Calculated properties

Calculations on the (B_C–Si_C) defect complex in 4H-SiC (4H polytype, charge 0, spin 1/2, on the quasi-cubic site of C and the quasi-cubic site of C, about C1 symmetry, nucleus: Si with 2 C at 1.85 Å, 1 B at 1.92 Å and 1 Si at 2.19 Å, 1.92 Å from the atom with the most spin) with hybrid DFT (HSE06) (remark: the isotropic part lacks core polarization) yield a smallest-magnitude principal value of the ²⁹Si hyperfine tensor of 18.8 MHz, a middle principal silicon-29 HFC value by magnitude of 20.4 MHz and a largest-magnitude principal value of the ²⁹Si hyperfine tensor of -49.6 MHz.
With HSE06 ΔSCF on r²SCAN+rVV10 geometries, we obtain for a surface Hf atom (bonded to 6 O, and to O of the adsorbate; 1.5 Å below the adsorbate-free surface's top heavy atom) beside the adsorbed product of the step O-HfBr3* + H2O → O-HfBr2(OH)* + HBr (earlier: HfBr4 binds at O-H and loses Br as HBr) on OH-terminated m-HfO2(-111) (terminal OH: 2.3 nm⁻², bridging OH: 2.3 nm⁻²) (coverage 0.76 × 10¹⁴ cm⁻²) (remark: its lab check passed, but had no case like this; its calibration, in a metal, may not carry over; the product may have lower forms; less sure for a transition metal in a compound) a Hf 4f7/2 binding energy (referenced to the vacuum level of the adsorbate-free surface, calibrated to one measured line) of 21.49 eV.
Calculations on As on Ga's site with added H near the interface of Al2O3 on As-terminated In0.5Ga0.5As(001) (5.5 Å below the upper Al2O3/As-terminated In0.5Ga0.5As(001) interface (interface 1), in the In0.5Ga0.5As) with HISS (remark: one site in one model; the passivant doesn't stay bonded at the defect; not checked against measurements) yield a dissociation energy for release of a free H atom, defect charge q = +1 in both initial and final states of 2.08 eV, a hydrogen binding energy referenced to the free atom (Fermi energy at the In0.5Ga0.5As valence-band maximum, positive if favourable) of 1.86 eV and a H binding energy relative to the gas-phase atom (positive when bound, E_F midway between the VBM and CBM of In0.5Ga0.5As) of 2.08 eV.
With HSE06 on r²SCAN geometries, we obtain for an excess Zn atom in non-crystalline Ta3N5 (E_F − E_VBM = E_g/2) (remark: not checked against measurements; a learned potential made the glass) a ground-state charge state of 2 e.
With hybrid DFT (HSE06), we obtain for the (N_O–Y_Zr) defect complex in zircon-type ZrSiO4 (most favourable atomic arrangement for each defect charge) (remark: the supercell may bias an open shell's anisotropy; not checked against measurements) a strain derivative of the formation energy in charge state 0 under tensile biaxial strain in the (001) plane of -199 meV/%, a strain derivative of the defect formation energy for uniaxial stress along [100] (tensile strain positive), charge state 0, minimum over defect orientations of -130 meV/% and a dE_f/dε for uniaxial stress ∥ [100] (ε > 0 in tension, q = 0, max. over orientations) of -60 meV/%.
Calculations on a free-standing (001) film of 10 cation layers cut from rutile (P42/mnm) TiO2 (2×2 cell, with 4 HF taken up on each face per 84 Å² cell) with r²SCAN on r²SCAN+rVV10 geometries (remark: not checked against measurements; these methods wrongly put other TiO2 phases below rutile) yield a formation energy from bulk rutile (P42/mnm) and free HF molecules at 0 K of -9.1 meV per cation.
Calculations on the O atom (of those within 4 Å) whose 1s level changes most at an O vacancy (charge +2) in amorphous In-Ga-Zn-O (In:Ga:Zn = 1:1:2) with DFT (r2SCAN) (remark: such values missed their lab check; a learned potential made the glass; some sites aren't minima in HSE06; most sites include a lasting rearrangement of the glass) yield a mean magnitude of the ¹⁷O quadrupolar coupling constant C_Q over the 3 sites coordinated by 2 In and 2 Zn of 2.48 MHz and a magnitude of the ¹⁷O quadrupole coupling constant C_Q (e²qQ/h), mean of 3 sites bonded to 1 In, 1 Ga and 1 Zn of 5.28 MHz.
Calculations on an H-containing As vacancy near the interface of Al2O3 on an In-terminated InAs(001) surface (2.0 Å beneath interface 1 in InAs, upper cation-terminated (001) InAs–Al2O3 interface) with hybrid DFT (HSE06) (remark: one site in one model; includes a wider rearrangement of the stack; the passivant doesn't stay bonded at the defect; its depth differs with its charge; not checked against measurements) yield a dissociation energy for release of a free H atom, defect charge q = -2 in both initial and final states of 4.04 eV.
Calculations on the •Si≡Si3 defect near the SiO2/Si(001) interface in model 3 (0.8 Å into the Si from interface 2, total charge 0, reaction: Si• + H2O → Si-OH + H) with RPBE + transition-state theory with a kT/h prefactor (remark: one path at one site in one model; the bonds that change differ from those named; the released atom ends up bonded, not free; an end point may not be fully relaxed; the path dips below its end; the products have a lower arrangement; not checked against measurements) yield a zero-point-corrected log10 of the reverse reaction rate in s⁻¹ at 125 °C of 4.9 and a zero-point-corrected log10 of the reverse reaction rate in s⁻¹ at 400 °C of 8.4.
Calculations on a substrate-free layer, 1.91 nm thick, parallel to the (110) plane of intermetallic ScAl [Pm-3m] (8-atomic-layer film with current flowing along [1-10] at 300 K) with RPBE on rescaled r²SCAN geometries (remark: not checked against measurements) yield a ballistic conductance per unit width for a Fermi level shift of -0.2 eV of 8.83 G₀/nm, a ballistic conductance per unit width for a Fermi level shift of -0.1 eV of 9.28 G₀/nm, a ballistic conductance per unit width for a Fermi level shift of +0.1 eV of 9.17 G₀/nm and a ballistic conductance per unit width for a Fermi level shift of +0.2 eV of 10.6 G₀/nm.
Calculations on the (Al_Si–Al_Si) defect complex in sinoite (Si2N2O) (charge 0, spin 1, about C1 symmetry, nucleus: Si with 1 O at 1.61 Å and 3 N at 1.71 to 1.73 Å, 1.73 Å from the atom with the most spin) with PBEsol on HSE06 geometries (remark: the isotropic part lacks core polarization) yield a Fermi-contact hyperfine coupling a for silicon-29 of 10.4 MHz and a b(²⁹Si) (A∥ = a + 2b) of -0.29 MHz.
Calculations on Vac_N in h-BN [P63/mmc] (net magnetization 0 μB (q = +1), 1 μB (q = 0)) with DFT (r2SCAN) yield a ΔQ (+1/0) of 1.81 amu^½ Å and a peak atomic displacement for the +1/0 charge-state pair of 0.27 Å.
Calculations on Al_i in hexagonal La2O3 with G0W0 from r²SCAN + r²SCAN relaxation energies (remark: r2SCAN misplaces the host's 4f levels; a lower state may be missing; a charge may not be stable; the host's gap may be too narrow; the carriers probably lie mostly on the host's atoms; not converged with the cell's size; not checked against measurements) yield a charge-state transition level (0/-) referenced to the VBM of 4.96 eV.
With rev-vdW-DF2, we obtain for the reaction CH2CH(CH2)O* → CH2CHCH2* + O* on Ir(100) (remark: this method missed its lab check) a forward barrier E_a,fwd, referenced to the adsorbed reactant of 0.63 eV.
With RPBE//rev-vdW-DF2, we obtain for the reaction Ti(N(CH3)2)3(Cp)* → Ti(N(CH3)2)2(Cp)* + N(CH3)2* on Si-terminated C54-TiSi2(111) precovered with 4.4 I per nm² (in-plane cell area 1.82 nm²) (remark: the layer rearranges into a higher form than its reference, and a lower one may exist; the reactant is unbound in this method, so this means little) a forward barrier E_a,fwd, referenced to the adsorbed reactant of 1.93 eV.
With transition-state theory on rev-vdW-DF2//r²SCAN+rVV10, we obtain for the reaction H2(g) + Cl* → H* + HCl(g) (exchange with a surface group; the molecule's H atom bonds to the surface group's Cl atom, and the rest of the molecule stays on the surface) at a surface In atom on otherwise bare InSb(110) (co-adsorbed H on an adjacent Sb, slab supercell with 1.80 nm² surface area per side) (remark: not checked against measurements; the products lie above the transition state) a common logarithm of the barrier-crossing frequency per free site, in s⁻¹, from the gas at 1 Torr and 300 °C of -4.8, a common logarithm of the barrier-crossing frequency per free site, in s⁻¹, from the gas at 1 Torr and 400 °C of -3.5 and a common logarithm of the barrier-crossing frequency per free site, in s⁻¹, from the gas at 1 Torr and 500 °C of -2.5.